Simulation summary

K incorporated on the Ba sublattice in InBiBa₂S₅ (space group Cmc2₁) (4a (0, 0.13, 0.37), allowed μi giving the lowest defect ΔHf) was studied in r2SCAN+rVV10 with HSE06 band edges (remark: further charges may be stable), where its formation energy at the VBM for charge state +1 equals 0.70 eV and its formation energy at the VBM for charge state -1 equals 1.20 eV.
The (001) surface of K2OsCOBr5 (space group Pnma) (ending in O over Br, C, Br, Br and 2 K, from the bulk band edges) was studied in HSE06, where its EA equals 5.04 eV.
Ba vacancy in BaSi2O5 (space group Pnma) (in the growth that favours it most) was studied in r2SCAN with HSE06 band edges, where its defect formation energy at mid-gap equals 1.96 eV.
Within HSE06, the (101̄0) Al₅C₃N surface (space group P6₃mc) (Al₃CN-terminated, with Al₄C₄ beneath, from the bulk band edges) is found to have an EA of 2.86 eV.
Within r2SCAN with HSE06 band edges, F incorporated on the S sublattice in pyrite-type ruthenium disulfide is found to have a zero-phonon line (ZPL) for hole capture at q = 0 of 1.20 eV, a Franck–Condon relaxation energy on hole trapping by the 0 charge state of 0.18 eV, a mean energy of the phonons coupled to hole capture by a centre of charge 0 of 35 meV, a Huang–Rhys factor (lower bound) for hole capture in the 0 charge state of 5.2, a classical barrier ΔEb for non-radiative hole capture in the 0 charge state of 1.44 eV and a peak emission energy Eem for hole capture at charge 0 (if radiative) of 1.02 eV.
Within r²SCAN, a self-trapped electron polaron in In₂CuPS₂ (space group I4̄m2) (remark: no self-trapped carrier was found) is found to have a trapping energy of 0.00 eV.
Within r2SCAN+rVV10, Sb2F13 (space group P-1) is found to have a calculated total gap width in the non-metallic spin channel of 4.68 eV.
Within r2SCAN+rVV10, the (100) surface of AgC6F5 (space group Cmcm) (ending in 2 F over 2 C) is found to have a mean tensile surface stress (τ11 + τ22)/2 of 0.1 N/m.
In experiments on CdTe (F-43m), the defect level above the valence band is 0.6 eV (for Fe, donor, isolated impurity) and the defect level above the valence band is 0.13 eV (for Fe, donor (0/+), substitutional on cation site). Within r2SCAN+rVV10 with HSE06 band edges, Fe incorporated on the Cd sublattice in cadmium telluride is found to have a donor level (0/+1) above Ev of 0.41 eV and a donor level (0/+1) below Ec of 1.16 eV.
the (101) Sn₂BaS₄ surface (space group Pnma) (terminated by a half layer of Sn, with 2 S beneath, from the bulk band edges) was studied in r2SCAN+rVV10, where its EA equals 3.32 eV.
Within r²SCAN, Be incorporated on the Si sublattice adjacent to N incorporated on the C sublattice in 4H-silicon carbide is found to have a lowest energy found relative to the nearest-neighbour configuration for defects 3.61 Å apart in charge state -1 of 1.00 eV and a lowest energy found relative to the nearest-neighbour configuration for defects 3.62 Å apart in charge state -1 of 0.99 eV.
Within r2SCAN+rVV10 with HSE06 band edges, Nb on In's site in zinc-blende InAs (space group F-43m) (in the growth that favours it most) is found to have a formation energy at the VBM for charge state +2 of 1.74 eV, a formation energy at the VBM for charge state +1 of 1.88 eV and a formation energy at the VBM for charge state 0 of 2.26 eV.